Relaxed structures from a DFT study of Se on As's site at the Ga core of the Lomer edge dislocation in GaAs (F-43m)

They can include metastable forms and reference structures, such as a clean host or a free molecule. Learned potentials proposed many of the starting structures, and made any amorphous part.

The defect in the dipole's cell (As279Ga280Se, charge +1), relaxed in r2SCAN:
560
Lattice="19.9079 -20.1493 -2.0116 19.9108 20.1493 1.9971 0 0 16.0337" pbc="T T T"
Ga 19.919 -18.006 -0.007
As 21.998 -16.557 -0.008
As 18.053 -16.509 -0.008
Ga 24.418 -12.277 -0.01
Ga 20.43 -12.248 -0.008
Ga 16.539 -12.14 -0.006
Ga 12.627 -11.976 -0.005
As 26.495 -10.872 -0.01
As 18.525 -10.752 -0.007
As 22.444 -10.809 -0.01
As 10.612 -10.67 -0.004
As 14.633 -10.675 -0.006
Ga 8.631 -6.673 -0.003
Ga 12.596 -6.675 -0.006
Ga 16.502 -6.569 -0.008
Ga 20.378 -6.484 -0.01
Ga 24.384 -6.47 -0.01
Ga 28.472 -6.378 -0.011
Ga 32.58 -6.379 -0.012
As 10.614 -5.36 -0.006
As 6.727 -5.219 -0.002
As 14.507 -5.23 -0.009
As 18.367 -5.05 -0.011
As 22.326 -5.033 -0.01
As 26.362 -4.977 -0.011
As 34.69 -4.977 -0.012
As 30.526 -4.856 -0.012
Ga 11.838 -1.257 0.009
Ga 9.4 -1.222 0.007
Ga 15.766 -0.888 -0.033
Ga 5.529 -0.826 -0.002
Ga 19.732 -0.76 -0.011
Ga 1.522 -0.748 -0.002
Ga 23.749 -0.705 -0.01
Ga 37.312 -0.701 -0.014
Ga 27.829 -0.623 -0.011
Ga 33.227 -0.621 -0.013
As 19.54 -19.406 1.998
Ga 18.278 -15.095 1.997
Ga 22.234 -15.139 1.999
As 20.313 -13.668 1.998
As 24.317 -13.723 2
As 16.468 -13.515 1.999
Ga 18.529 -9.361 1.998
Ga 22.453 -9.367 1.996
Ga 26.496 -9.386 1.997
Ga 30.522 -9.398 1.995
Ga 10.613 -9.329 2
Ga 14.624 -9.331 1.998
As 8.605 -8.013 2.001
As 12.622 -8.014 1.999
As 16.577 -7.933 1.998
As 20.472 -7.903 1.997
As 24.462 -7.927 1.995
As 28.511 -7.875 1.994
Ga 10.615 -4.034 2
Ga 6.843 -3.859 2.001
Ga 14.403 -3.88 1.999
Ga 18.192 -3.649 1.997
Ga 22.15 -3.605 1.996
Ga 26.233 -3.523 1.994
Ga 34.825 -3.522 1.992
Ga 30.529 -3.362 1.993
As 8.795 -2.508 2
As 12.454 -2.53 2
As 5.112 -2.216 2.003
As 16.143 -2.245 1.997
As 20.071 -2.161 1.997
As 24.074 -2.123 1.995
As 36.984 -2.12 1.99
As 28.232 -2.025 1.994
As 32.825 -2.024 1.992
Ga 13.682 1.628 1.998
Ga 7.974 1.927 2.002
Ga 3.983 2.096 2.004
Ga 17.303 2.072 1.997
Ga 21.238 2.137 1.996
Ga 25.148 2.203 1.996
Ga 35.91 2.205 1.99
Ga 28.797 2.683 1.993
Ga 32.257 2.683 1.992
Se 10.351 3.213 2.001
As 6.124 3.51 2.002
As 15.152 3.516 1.998
As 19.164 3.594 1.997
As 23.095 3.641 1.996
As 26.778 3.937 1.994
As 34.275 3.936 1.992
As 30.526 4.281 1.993
Ga 8.582 7.747 2.001
Ga 12.625 7.726 2
Ga 16.708 7.87 1.998
Ga 20.704 7.902 1.997
Ga 24.597 8.01 1.995
Ga 28.509 8.174 1.994
As 10.611 9.247 2
As 14.626 9.263 1.999
As 18.688 9.336 1.998
As 22.61 9.399 1.995
As 26.502 9.475 1.994
Ga 24.643 13.589 1.995
Ga 16.76 13.678 1.999
Ga 20.769 13.673 1.997
As 18.818 15.119 1.997
As 22.782 15.111 1.996
Ga 19.936 -18.005 4.002
As 22.029 -16.564 4.001
As 18.064 -16.511 4.001
Ga 24.418 -12.275 4.006
Ga 20.431 -12.247 4.003
Ga 16.539 -12.139 4.003
Ga 12.627 -11.976 4.004
As 26.496 -10.872 4.004
As 18.526 -10.751 4.003
As 22.444 -10.808 4.002
As 10.613 -10.67 4.005
As 14.634 -10.675 4.003
Ga 8.631 -6.673 4.006
Ga 12.596 -6.675 4.004
Ga 16.503 -6.569 4.004
Ga 20.378 -6.484 4.002
Ga 24.384 -6.47 4
Ga 28.472 -6.378 3.999
Ga 32.581 -6.379 3.997
As 10.614 -5.36 4.006
As 6.727 -5.219 4.005
As 14.508 -5.23 4.006
As 18.367 -5.05 4.005
As 22.326 -5.033 4.001
As 26.363 -4.977 3.999
As 34.69 -4.977 3.996
As 30.527 -4.856 3.998
Ga 11.838 -1.257 3.99
Ga 9.4 -1.222 3.994
Ga 15.766 -0.888 4.028
Ga 5.529 -0.826 4.008
Ga 19.731 -0.76 4.004
Ga 1.522 -0.748 4.009
Ga 23.749 -0.705 4.001
Ga 37.312 -0.701 3.995
Ga 27.829 -0.622 3.999
Ga 33.227 -0.621 3.996
As 7.73 0.531 4.011
As 3.655 0.692 4.01
As 17.599 0.676 4.01
As 21.612 0.739 4.003
As 25.636 0.816 4.001
As 35.421 0.817 3.995
As 29.285 1.345 3.998
As 31.769 1.346 3.997
Ga 6.358 4.924 4.022
Ga 14.837 4.916 4.032
Ga 18.895 5.009 4.006
Ga 22.858 5.054 4.001
Ga 26.681 5.308 3.999
Ga 34.366 5.308 3.996
Ga 30.524 5.58 3.997
As 12.634 6.198 3.989
As 8.525 6.255 4.015
As 16.798 6.416 4.004
As 20.819 6.48 4.002
As 24.667 6.634 4
As 28.515 6.841 3.998
As 32.532 6.841 3.997
Ga 14.638 10.755 4.004
Ga 18.686 10.783 4.002
Ga 22.611 10.792 4
Ga 26.514 10.819 3.999
As 16.674 12.217 4.003
As 20.668 12.249 4.001
As 24.563 12.22 3.999
As 12.628 12.273 4.004
Ga 19.003 16.55 4.002
Ga 22.972 16.521 4.001
As 21.084 17.998 4.001
As 13.568 0.445 4.078
Ga 10.528 4.704 4.052
As 19.545 -19.405 6.006
Ga 18.284 -15.095 6.005
Ga 22.248 -15.14 6.005
As 20.321 -13.671 6.005
As 24.338 -13.735 6.004
As 16.471 -13.516 6.007
Ga 18.529 -9.361 6.008
Ga 22.453 -9.366 6.007
Ga 26.497 -9.387 6.008
Ga 30.525 -9.401 6.003
Ga 10.613 -9.329 6.009
Ga 14.623 -9.331 6.008
As 8.605 -8.012 6.011
As 12.621 -8.013 6.009
As 16.577 -7.934 6.009
As 20.471 -7.902 6.008
As 24.463 -7.928 6.006
As 28.512 -7.877 6.003
Ga 10.613 -4.023 6.007
Ga 6.846 -3.855 6.006
Ga 14.387 -3.869 6.009
Ga 18.188 -3.647 6.014
Ga 22.146 -3.603 6.005
Ga 26.231 -3.522 6.003
Ga 34.826 -3.522 6.001
Ga 30.529 -3.362 6.002
As 8.792 -2.497 6
As 12.444 -2.511 6.009
As 5.113 -2.214 6.013
As 16.139 -2.247 6.035
As 20.066 -2.158 6.01
As 24.071 -2.122 6.005
As 36.985 -2.12 5.999
As 28.231 -2.025 6.003
As 32.825 -2.024 6.001
Ga 8.154 1.914 6.013
Ga 13.076 1.932 6.018
Ga 4.032 2.096 6.014
Ga 17.208 2.088 6.008
Ga 21.207 2.142 6.005
Ga 25.137 2.205 6.004
Ga 35.916 2.206 5.999
Ga 28.793 2.683 6.002
Ga 32.257 2.683 6.001
As 10.603 3.102 5.989
As 6.219 3.471 6.014
As 15.017 3.467 6.016
As 19.112 3.584 6.007
As 23.076 3.638 6.005
As 26.772 3.935 6.003
As 34.278 3.935 6
As 30.525 4.28 6.001
Ga 8.581 7.743 6.026
Ga 12.624 7.712 6.006
Ga 16.712 7.87 6.01
Ga 20.706 7.903 6.007
Ga 24.598 8.011 6.004
Ga 28.51 8.174 6.003
As 10.612 9.243 6.009
As 14.624 9.257 6.004
As 18.689 9.337 6.007
As 22.611 9.399 6.005
As 26.503 9.475 6.004
Ga 24.643 13.589 6.003
Ga 16.76 13.678 6.007
Ga 20.769 13.673 6.006
As 18.818 15.119 6.006
As 22.782 15.111 6.005
Ga 19.94 -18.004 8.009
As 22.035 -16.564 8.008
As 18.067 -16.511 8.009
Ga 24.427 -12.281 8.007
Ga 20.435 -12.249 8.009
Ga 16.54 -12.14 8.011
Ga 12.627 -11.976 8.012
As 26.508 -10.884 8.007
As 18.528 -10.754 8.01
As 22.45 -10.813 8.007
As 10.613 -10.67 8.013
As 14.634 -10.676 8.011
Ga 8.631 -6.669 8.014
Ga 12.593 -6.671 8.012
Ga 16.497 -6.566 8.012
Ga 20.375 -6.482 8.012
Ga 24.382 -6.467 8.008
Ga 28.473 -6.378 8.006
Ga 32.581 -6.38 8.005
As 10.613 -5.353 8.012
As 6.727 -5.215 8.011
As 14.502 -5.225 8.014
As 18.363 -5.049 8.018
As 22.323 -5.031 8.01
As 26.362 -4.977 8.007
As 34.691 -4.978 8.005
As 30.527 -4.856 8.006
Ga 9.395 -1.232 8.011
Ga 11.829 -1.235 8.011
Ga 5.542 -0.822 8.016
Ga 15.687 -0.822 8.014
Ga 1.529 -0.745 8.017
Ga 19.706 -0.749 8.01
Ga 23.738 -0.702 8.008
Ga 37.315 -0.7 8.003
Ga 27.825 -0.621 8.007
Ga 33.228 -0.62 8.005
As 7.742 0.532 8.016
As 13.48 0.531 8.012
As 3.666 0.694 8.018
As 17.564 0.69 8.013
As 21.595 0.743 8.01
As 25.629 0.817 8.009
As 35.424 0.818 8.003
As 29.282 1.346 8.006
As 31.768 1.345 8.005
Ga 10.611 4.638 8.008
Ga 6.392 4.916 8.018
Ga 14.835 4.917 8.019
Ga 18.89 5.01 8.012
Ga 22.855 5.054 8.009
Ga 26.68 5.308 8.007
Ga 34.368 5.308 8.005
Ga 30.524 5.579 8.006
As 8.574 6.215 8.013
As 12.649 6.21 8.011
As 16.799 6.413 8.012
As 20.817 6.478 8.01
As 24.666 6.633 8.008
As 28.515 6.84 8.007
As 32.533 6.84 8.005
Ga 14.637 10.751 8.011
Ga 18.687 10.783 8.011
Ga 22.612 10.793 8.009
Ga 26.514 10.82 8.008
As 16.674 12.215 8.01
As 24.564 12.221 8.008
As 12.629 12.272 8.012
As 20.669 12.25 8.01
Ga 19.003 16.55 8.011
Ga 22.973 16.523 8.009
As 21.084 17.998 8.011
As 19.545 -19.405 10.013
Ga 18.284 -15.095 10.013
Ga 22.248 -15.14 10.011
As 20.321 -13.672 10.012
As 24.338 -13.735 10.01
As 16.471 -13.517 10.015
Ga 18.527 -9.361 10.013
Ga 22.454 -9.368 10.009
Ga 26.497 -9.388 10.006
Ga 30.525 -9.401 10.008
Ga 10.611 -9.329 10.017
Ga 14.621 -9.331 10.015
As 8.605 -8.01 10.018
As 12.619 -8.013 10.015
As 16.575 -7.934 10.014
As 20.472 -7.906 10.012
As 24.463 -7.928 10.009
As 28.512 -7.877 10.01
Ga 10.614 -4.021 10.017
Ga 6.843 -3.858 10.018
Ga 14.385 -3.863 10.016
Ga 18.168 -3.628 10.014
Ga 22.139 -3.6 10.012
Ga 26.228 -3.521 10.01
Ga 34.826 -3.522 10.009
Ga 30.528 -3.362 10.009
As 8.789 -2.504 10.017
As 12.441 -2.506 10.017
As 5.115 -2.213 10.02
As 16.113 -2.217 10.014
As 20.056 -2.153 10.014
As 24.065 -2.12 10.012
As 36.986 -2.119 10.007
As 28.228 -2.024 10.011
As 32.825 -2.024 10.009
Ga 8.171 1.914 10.019
Ga 13.047 1.917 10.015
Ga 4.042 2.099 10.02
Ga 17.187 2.1 10.014
Ga 21.199 2.144 10.013
Ga 25.134 2.205 10.013
Ga 35.917 2.206 10.007
Ga 28.792 2.683 10.01
Ga 32.257 2.683 10.009
As 10.611 3.108 10.017
As 6.23 3.47 10.018
As 14.995 3.466 10.015
As 19.103 3.584 10.014
As 23.072 3.638 10.013
As 26.77 3.935 10.011
As 34.279 3.934 10.009
As 30.525 4.28 10.01
Ga 8.597 7.721 10.018
Ga 12.631 7.72 10.016
Ga 16.713 7.868 10.015
Ga 20.705 7.902 10.014
Ga 24.598 8.011 10.012
Ga 28.509 8.173 10.011
As 10.615 9.241 10.017
As 14.629 9.261 10.016
As 18.69 9.337 10.015
As 22.611 9.399 10.013
As 26.503 9.475 10.012
Ga 24.645 13.591 10.011
Ga 16.759 13.676 10.016
Ga 20.77 13.674 10.014
As 18.817 15.118 10.015
As 22.783 15.112 10.014
Ga 19.936 -18.005 12.017
As 22.029 -16.564 12.015
As 18.064 -16.511 12.017
Ga 24.418 -12.276 12.009
Ga 20.431 -12.248 12.015
Ga 16.538 -12.14 12.018
Ga 12.626 -11.976 12.019
As 26.496 -10.873 12.009
As 18.525 -10.753 12.017
As 22.444 -10.809 12.013
As 10.612 -10.67 12.02
As 14.633 -10.676 12.018
Ga 8.631 -6.669 12.022
Ga 12.593 -6.672 12.019
Ga 16.497 -6.566 12.018
Ga 20.376 -6.483 12.013
Ga 24.383 -6.469 12.013
Ga 28.471 -6.378 12.013
Ga 32.581 -6.379 12.013
As 10.613 -5.354 12.021
As 6.727 -5.215 12.025
As 14.502 -5.226 12.017
As 18.363 -5.049 12.009
As 22.324 -5.032 12.014
As 26.361 -4.977 12.014
As 34.69 -4.978 12.013
As 30.526 -4.856 12.013
Ga 9.395 -1.232 12.023
Ga 11.829 -1.235 12.022
Ga 5.542 -0.822 12.023
Ga 15.687 -0.822 12.015
Ga 1.529 -0.745 12.024
Ga 19.706 -0.749 12.017
Ga 23.738 -0.702 12.016
Ga 37.315 -0.7 12.011
Ga 27.825 -0.621 12.015
Ga 33.228 -0.62 12.013
As 7.742 0.532 12.022
As 13.48 0.531 12.018
As 3.666 0.694 12.023
As 17.564 0.69 12.014
As 21.595 0.742 12.016
As 25.629 0.817 12.016
As 35.424 0.818 12.011
As 29.282 1.345 12.014
As 31.768 1.345 12.013
Ga 10.611 4.638 12.026
Ga 6.392 4.915 12.019
Ga 14.835 4.917 12.011
Ga 18.89 5.01 12.016
Ga 22.855 5.054 12.017
Ga 26.68 5.308 12.015
Ga 34.368 5.307 12.012
Ga 30.524 5.579 12.014
As 8.574 6.215 12.022
As 12.65 6.21 12.021
As 16.799 6.413 12.019
As 20.817 6.478 12.018
As 24.666 6.633 12.016
As 28.515 6.84 12.015
As 32.533 6.839 12.013
Ga 14.637 10.751 12.021
Ga 18.687 10.783 12.019
Ga 22.613 10.794 12.016
Ga 26.514 10.821 12.015
As 16.674 12.215 12.021
As 24.565 12.223 12.016
As 12.629 12.271 12.021
As 20.669 12.25 12.018
Ga 22.975 16.524 12.018
Ga 19.004 16.55 12.018
As 21.086 17.999 12.017
As 19.54 -19.406 14.021
Ga 18.278 -15.095 14.021
Ga 22.234 -15.14 14.018
As 20.312 -13.668 14.02
As 24.317 -13.723 14.015
As 16.468 -13.515 14.023
Ga 18.528 -9.361 14.021
Ga 22.453 -9.367 14.018
Ga 26.496 -9.386 14.016
Ga 30.522 -9.398 14.015
Ga 10.612 -9.329 14.025
Ga 14.623 -9.331 14.022
As 8.605 -8.012 14.025
As 12.621 -8.014 14.023
As 16.577 -7.934 14.021
As 20.471 -7.903 14.019
As 24.462 -7.928 14.018
As 28.51 -7.875 14.018
Ga 10.613 -4.023 14.026
Ga 6.846 -3.855 14.03
Ga 14.388 -3.87 14.023
Ga 18.188 -3.648 14.013
Ga 22.147 -3.604 14.019
Ga 26.231 -3.522 14.018
Ga 34.825 -3.522 14.017
Ga 30.528 -3.362 14.017
As 8.792 -2.497 14.034
As 12.444 -2.511 14.024
As 5.113 -2.214 14.026
As 16.139 -2.248 13.994
As 20.066 -2.159 14.017
As 24.071 -2.122 14.019
As 36.985 -2.12 14.015
As 28.23 -2.025 14.018
As 32.825 -2.024 14.017
Ga 8.154 1.914 14.024
Ga 13.076 1.932 14.012
Ga 4.032 2.096 14.027
Ga 17.208 2.088 14.019
Ga 21.207 2.142 14.021
Ga 25.137 2.204 14.021
Ga 35.916 2.206 14.015
Ga 28.793 2.683 14.019
Ga 32.257 2.683 14.017
As 10.603 3.102 14.045
As 6.219 3.471 14.023
As 15.017 3.467 14.014
As 19.112 3.584 14.021
As 23.076 3.638 14.021
As 26.772 3.935 14.019
As 34.278 3.935 14.017
As 30.525 4.28 14.018
Ga 8.581 7.743 14.009
Ga 12.624 7.712 14.027
Ga 16.712 7.87 14.02
Ga 20.706 7.903 14.02
Ga 24.598 8.011 14.019
Ga 28.509 8.174 14.019
As 10.612 9.242 14.025
As 14.624 9.257 14.028
As 18.689 9.337 14.023
As 22.612 9.4 14.02
As 26.503 9.475 14.019
Ga 24.644 13.591 14.021
Ga 16.76 13.678 14.024
Ga 20.77 13.673 14.022
As 18.818 15.119 14.022
As 22.783 15.112 14.021
As 13.568 0.444 15.951
As 7.73 0.531 16.027
As 3.655 0.692 16.031
As 17.599 0.676 16.017
As 21.612 0.739 16.023
As 25.636 0.816 16.024
As 35.421 0.817 16.019
As 29.284 1.345 16.023
As 31.769 1.346 16.021
Ga 10.528 4.704 15.982
Ga 6.358 4.923 16.016
Ga 14.837 4.916 15.998
Ga 18.895 5.009 16.022
Ga 22.858 5.054 16.025
Ga 26.681 5.308 16.023
Ga 34.366 5.308 16.021
Ga 30.524 5.58 16.022
As 12.633 6.197 16.044
As 8.525 6.255 16.02
As 16.798 6.416 16.026
As 20.819 6.48 16.025
As 24.667 6.634 16.023
As 28.515 6.84 16.023
As 32.531 6.841 16.021
Ga 14.638 10.755 16.027
Ga 18.686 10.783 16.027
Ga 22.612 10.792 16.025
Ga 26.514 10.819 16.024
As 16.674 12.217 16.028
As 20.668 12.25 16.026
As 24.563 12.221 16.024
As 12.628 12.272 16.029
Ga 22.973 16.523 16.026
Ga 19.003 16.55 16.027
As 21.084 17.998 16.025
